First-principles data

- VB in Pnma, No. 62: SCAN+rVV10 (remark: doubtful: it includes the strain energy of another functional's geometry) ΔEf -0.88 eV per atom [experiment: VB (Cmcm): formation enthalpy -138.49 kJ/mol (298 K)]